First-principles data

Crystal & Symmetry & System & Functional & Remark & Result \\
\hline
MnP-type PdSi & Pnma & - & DFT (PBEsol) & - & density of states N(E) averaged over approximately E$_{F}$ ± 0.2 eV 0.277 states/eV per atom \\
α-Al & - & - & DFT (PBEsol) & - & density of states N(E) averaged over approximately E$_{F}$ ± 0.2 eV 0.408 states/eV per atom; avg. Fermi velocity v$_{F}$ 14.30 10⁵ m/s \\
CdPbAsCl & P3m1, trigonal & pressure: 1.5 GPa & DFT-LDA & - & density of states N(E) averaged over approximately E$_{F}$ ± 0.2 eV 0.216 states/eV per atom \\
LiAuAsCl & Pmmn, orthorhombic & - & DFT (PBEsol) & doubtful: the k-mesh, or the interpolation on it, may be too coarse & density of states N(E) averaged over approximately E$_{F}$ ± 0.2 eV 0.164 states/eV per atom \\
ZnSnPAs & R3m, rhombohedral & - & DFT (PBE) & - & density of states N(E) averaged over approximately E$_{F}$ ± 0.2 eV 0.120 states/eV per atom \\
MnCoPd$_{3}$Fe$_{3}$ & Pmm2, orthorhombic & - & DFT (PBE) & - & density of states N(E) averaged over approximately E$_{F}$ ± 0.2 eV 0.900 states/eV per atom; spin polarisation of the electronic states near the Fermi level -66.54 %; largest single-site spin moment (m$_{max}$) 3.653 Bohr magnetons \\
Pt6GeSi2 & P-62m & - & DFT (PBE) & - & density of states N(E) averaged over approximately E$_{F}$ ± 0.2 eV 0.223 states/eV per atom \\
Ni$_{3}$Cu$_{3}$Al$_{2}$ & P$\bar{4}$m2, tetragonal & - & DFT (PBEsol) & - & density of states N(E) averaged over approximately E$_{F}$ ± 0.2 eV 0.332 states/eV per atom; G$_{VRH}$ 79.59 GPa; modulus of elasticity (Hill average) 207.9 GPa; c$_{11}$ 248.1 GPa; c$_{12}$ 133.4 GPa; c$_{13}$ 154.4 GPa \\
TlBi & Pm$\bar{3}$m, cubic & - & DFT (PBEsol) & - & density of states N(E) averaged over approximately E$_{F}$ ± 0.2 eV 0.554 states/eV per atom; avg. Fermi velocity v$_{F}$ 11.50 10⁵ m/s \\
GeBiGaS4 & I-4m2 & - & DFT (PBEsol) & doubtful & density of states N(E) averaged over approximately E$_{F}$ ± 0.2 eV 0.102 states/eV per atom \\
NbSeTe & - & 2D form, keeping the MoSeTe lattice & DFT-LDA & - & density of states N(E) averaged over approximately E$_{F}$ ± 0.2 eV 1.536 states/eV per atom \\
NiAg$_{2}$In & P3m1, trigonal & pressure: 2 GPa & DFT (PBE) & - & density of states N(E) averaged over approximately E$_{F}$ ± 0.2 eV 0.520 states/eV per atom; avg. Fermi velocity v$_{F}$ 5.571 10⁵ m/s \\
PVS$_{2}$Se$_{2}$ & P3m1, trigonal & - & r²SCAN+rVV10 & - & density of states N(E) averaged over approximately E$_{F}$ ± 0.2 eV 0.220 states/eV per atom; spin polarisation of the electronic states near the Fermi level -20.67 %; largest single-site spin moment (m$_{max}$) 0.881 Bohr magnetons \\
IrPb & R$\bar{3}$m, rhombohedral & - & DFT (PBEsol) & - & density of states N(E) averaged over approximately E$_{F}$ ± 0.2 eV 0.775 states/eV per atom; avg. Fermi velocity v$_{F}$ 4.966 10⁵ m/s; total-energy difference E − E_P6/mmm 302.2 meV per atom \\
Cu$_{3}$In & P$\bar{3}$m1, trigonal & pressure: 2 GPa & WC & - & density of states N(E) averaged over approximately E$_{F}$ ± 0.2 eV 0.305 states/eV per atom; avg. Fermi velocity v$_{F}$ 8.421 10⁵ m/s \\
NbSi4C3Ge2 & P3m1 & - & GFN1-xTB (tight binding) & - & density of states N(E) averaged over approximately E$_{F}$ ± 0.2 eV 0.534 states/eV per atom \\
K2 Mo1 O6 Os1 & P4/mmm, No. 123 & - & DFT (PBE) & - & density of states N(E) averaged over approximately E$_{F}$ ± 0.2 eV 0.292 states/eV per atom; G$_{VRH}$ 110.4 GPa; modulus of elasticity (Hill average) 277.2 GPa; c$_{11}$ 371.2 GPa; c$_{12}$ 122.4 GPa; c$_{13}$ 79.27 GPa \\
Sr$_{2}$PtO$_{2}$S$_{2}$ & Imm2, orthorhombic & - & DFT (r2SCAN) & doubtful & density of states N(E) averaged over approximately E$_{F}$ ± 0.2 eV 0.082 states/eV per atom \\
Mg$_{2}$LiGe & F$\bar{4}$3m, cubic & - & RPBE & doubtful & density of states N(E) averaged over approximately E$_{F}$ ± 0.2 eV 0.392 states/eV per atom; avg. Fermi velocity v$_{F}$ 7.758 10⁵ m/s \\
NbMoS$_{4}$ & P$\bar{6}$m2, hexagonal & - & PBE+D3(BJ) & - & density of states N(E) averaged over approximately E$_{F}$ ± 0.2 eV 0.428 states/eV per atom \\
cubic ReO$_{3}$ & - & (110)-plane biaxial strain: +1.5% & WC & doubtful & density of states N(E) averaged over approximately E$_{F}$ ± 0.2 eV 0.223 states/eV per atom \\
B4 Fe2 Mn1 Ni1 & Pm, No. 6 & - & DFT (r2SCAN) & - & density of states N(E) averaged over approximately E$_{F}$ ± 0.2 eV 0.298 states/eV per atom; spin polarisation of the electronic states near the Fermi level -19.62 %; largest single-site spin moment (m$_{max}$) 1.992 Bohr magnetons \\
YLuAl4C4 & P4/m & - & DFT (PBEsol) & - & density of states N(E) averaged over approximately E$_{F}$ ± 0.2 eV 0.287 states/eV per atom \\
NbNiSi$_{4}$ & R$\bar{3}$m, rhombohedral & - & DFT (PBE) & - & density of states N(E) averaged over approximately E$_{F}$ ± 0.2 eV 0.387 states/eV per atom \\